Formula & Symmetry & Case & Method & Formation enthalpy [eV] \\
\hline
La$_3$Cu$_4$Zn$_7$ & C2/m, monoclinic & neutral vacancy on the copper sublattice (V$_\text{Cu}$) (9-fold site), 28-atom supercell, elemental reference states & r2SCAN meta-GGA & 0.6 \\